Calculated properties

GW (G0W0@PBE) gives ordered Ge0.125Si0.875 in I-42m a calculated smallest valence-to-conduction band gap at the same k-point of 1.155 eV.